Calculated properties

Ge₂Te₃ [R-3]
functional: rev-vdW-DF2
density ρ: 5.35 g/cc
energy relative to competing phases: 101 meV atom⁻¹

ordered ErTe₀.₅Se₀.₅ [R3m]
functional: r2SCAN+rVV10
atomic volume: 25.1 A^3/atom

GaBe₂AgSe₄ [I-42m]
functional: DFT-r2SCAN
density ρ: 5.11 g/cc
energy relative to competing phases: 63 meV atom⁻¹
energy of cohesion: 3.60 eV/atom

AlSiCN [Pmc21], (010) surface
functional: DFT-r2SCAN
surface energy per unit area: 1.98 J m-2

Ta₄Cu₂O₁₁ [C2/c]
functional: DFT-r2SCAN
r2SCAN Boltzmann-transport lattice thermal conductivity κl along the best-conducting direction at 300 K: 2.13 W/m·K

Sc₃N₂S [P6₃/mmc]
functional: r2SCAN+rVV10
atomic volume: 13.2 A^3/atom

chalcopyrite magnesium germanium phosphide
functional: r2SCAN+rVV10
density ρ: 3.02 g/cc
energy relative to competing phases: 12 meV atom⁻¹
energy of cohesion: 3.64 eV/atom
observed: MgGeP2 (sphalerite, F-43m): density = 2.92 g/cm³ (298 K, X-ray)

VMgNaO₄ [Cmcm]
functional: r2SCAN+U
atomic volume: 11.9 A^3/atom